Simulation summary

When Ge-site Si (4-fold site) in ZnRh4La2Ge3 in C222 (1 in 9) is calculated with rev-vdW-DF2, the density of states within about 0.4 eV of the Fermi level is 0.609 states/eV per atom.